compound, symmetry, case, functional, result
HgAu2Li2Hf, Cm, -, HSE06, calculated band gap 0.0 eV
Cu2NiCo, P3m1, -, HSE06, total magnetic moment per atom 0.7 μB per atom
ZrSiP2, P1, "Te_P center (next to 1 Si), on 1 of 14 sublattice sites", BEEF-vdW, density of states within about 0.4 eV of the Fermi energy 0.233 states/eV per atom
AlYO3, Pnma, "Zn_Al center, on 1 of 8 sublattice sites", r²SCAN, net spin magnetic moment per cell 1 Bohr magnetons; largest local spin magnetic moment μ_spin 0.165 Bohr magnetons
SnAgScS4, Imma, -, SOGGA11, formation energy per atom -0.8 eV atom⁻¹
Sn2AsTe(11-20) slab, R3m, t_film = 6.1 Å, r²SCAN+rVV10, vacuum work function 4.8 eV
YbNi2B2C, I4/mmm, "P substituting for C, 1 in 5", HSE06, substitution energy E_sub 0.6 eV
K2CsBr3, P-3m1, -, GW (G₀W₀@r²SCAN), calculated largest energy gap near the Fermi level 6.961 eV; calculated HOMO-LUMO energy gap ΔEHL 6.961 eV
GaCuMn, -, "(11-20)-oriented film, ~8 Å thick, outermost Cu replaced by Ni", PBEsol, mean nearest-neighbour (NN) spacing 2.437 Å; thickness d from the bottommost to the topmost atom 6.545 Å; dNN between a substituted site and the rest of the film 2.339 Å
TiMoSe4, -, sheet, r²SCAN, vacuum work function 5.8 eV
InZnHf2(110) slab, P4/mmm, t_film = 8.5 Å, MS-PBEl, calculated band gap 0.0 eV
SnHfS2Se2, C2, -, r²SCANh, calculated largest energy gap near the Fermi level 0.781 eV; calculated HOMO-LUMO energy gap ΔEHL 0.781 eV